Simulation summary

Mg5Zr (space group P4/mmm) was studied in r²SCAN, where its d<sub>NN</sub>(Mg–Mg) equals 3.12 Å and its NN Mg–Zr separation equals 3.15 Å.